## ordered In₀.₇₅Ga₀.₂₅P₀.₇₅As₀.₂₅ (space group Amm2), biaxial ε_∥ = +1%, (001) plane
TASK results
calculated direct gap E_g,dir: 1.361 eV

## Ir₅Si (space group Cmmm), in the Co₅Si lattice
PET-OMat-S (machine-learned potential) results
remark: without LO-TO splitting
ω_max(Γ): 471 cm^-1

## ZnIn₂Te₂Se₂ (space group C2)
MACE-MPA-0 (machine-learned potential) results
E_f: -0.5 eV per atom

## Sc₃InO (space group Pm3̄m)
HSE12 results
calculated energy gap: 0.0 eV

## CoPt₃ (space group Pm3̄m), biaxially strained by +3% in the (001) plane, cell otherwise fixed
PBEsol+DMFT results
max. long-lived d moment (PM state): 1.849 Bohr magnetons
maximum instantaneous local moment of a d shell: 2.016 Bohr magnetons

## ordered TiCd₀.₇₅Hg₀.₂₅ (space group I4/mmm)
r²SCAN results
atomic volume: 19 Å³/atom

## ordered Cd₀.₅Zn₀.₅S₀.₅Se₀.₅ (space group R3m), [0001] axis strained uniaxially by -3%
PBEsol on HSE06 bands + SOC results
mean mobility of electrons over crystal directions at 300 K: 457.2 cm² V⁻¹ s⁻¹
electron mobility along the stress direction at 300 K: 461.9 cm² V⁻¹ s⁻¹
electron mobility μ_e at 300 K averaged over directions normal to the stress axis: 454.9 cm² V⁻¹ s⁻¹
hole mobility μ_h at 300 K (averaged over directions): 63.78 cm² V⁻¹ s⁻¹
hole mobility parallel to the applied stress at 300 K: 21.41 cm² V⁻¹ s⁻¹
300 K mobility of holes averaged over directions perpendicular to the stress: 84.97 cm² V⁻¹ s⁻¹

## CsAcTe2 (space group R-3m)
optB88-vdW results
calculated energy gap: 1.8 eV